Simulation summary

According to PBE0-D3(BJ)//ωB97X-D3(BJ), Ga(NH₃) → Ga + NH₃ (gas phase) (remark: not checked against measurements) has a BDE(0 K) of 0.41 eV.

At the optB88-vdW//r²SCAN+rVV10 level, the reaction [C2H6N]* + Mo(C6H6)2 → [C2H6N]Mo(C6H6)* + C6H6 at a full inhibitor layer of bis(dimethylamino)dimethylsilane (bound by SiMe2(NMe2)2 → SiC4H12N* + C2H6N*; 1.1 per nm²) on bare TiN(100) (1.78 nm² cell) (remark: not checked against measurements; a structure isn't fully relaxed; from a constrained structure, not a true saddle; the true top may be higher) shows a TS energy relative to separated reactants of 1.25 eV.

At the scalar-relativistic ωB97M-V level, an isolated Pt⁰–Hg⁰ atom pair (lowest-lying state found, central collision (b = 0), energy in the centre-of-mass frame) (remark: not checked against measurements) shows a r_min at 300 eV of 1.042 Å, a r_min at 1000 eV of 0.792 Å and a r_min at 3000 eV of 0.596 Å.

According to rev-vdW-DF2, adsorbed CH₃CHCH on Co/Si-terminated CoSi₂(110) has a d(C_ads–Si_surf), shortest of 1.87 Å, a d(C_ads–Co_surf), shortest of 2.08 Å, a d(C–H) in the adsorbate of 1.10 Å and a maximum C–C bond distance in the adsorbate of 1.50 Å.

At the PBEsol on r²SCAN geometries level, the (111) CTB in cubic ZnS (space group #216) (rotational twin, 2% biaxial compressive strain in-plane) (remark: not checked against measurements) shows a fault energy per unit area of 2.7 mJ/m².

At the PBEsol + non-self-consistent spin-orbit coupling on rescaled r²SCAN geometries level, a free-standing 0.85 nm thick (110) film of IrAl (space group Pm-3m) (4 atomic layers, 300 K, current along [1-10]) (remark: not checked against measurements) shows a ballistic conductance per unit width for a Fermi level shift of -0.2 eV of 5.67 G₀/nm, a ballistic conductance per unit width for a Fermi level shift of -0.1 eV of 5.16 G₀/nm, a ballistic conductance per unit width for a Fermi level shift of +0.1 eV of 4.46 G₀/nm and a ballistic conductance per unit width for a Fermi level shift of +0.2 eV of 4.23 G₀/nm.

According to ωB97M(2) with measured sublimation enthalpies, the Mo deposition reaction MoCl₅(g) + 5/3 (CH₃)₃CNH₂(g) → Mo(s) + 5/3 CH₃C(CH₂)CH₃(g) + 5/6 N₂(g) + 5 HCl(g) (remark: the same calculation in ωB97M-V missed its lab check) has a heat of reaction at 298 K (ΔH) of 1.29 eV.

At the ωB97M-V//ωB97X-D3(BJ) level, gaseous Sb(vinyl) (name: vinylantimony) (remark: the singlet is spin-contaminated, so the true gap is probably about twice this) shows a singlet–triplet electronic energy gap (ES − ET) of 0.25 eV.